compound & symmetry & method & mean distance from Sc to its 12 nearest neighbours [Å] & mean distance from Zr to its 12 nearest neighbours [Å] \\
\hline
ZrSc2Fe3Pt6 & C2/m & r²SCAN & 2.794 & 2.798 \\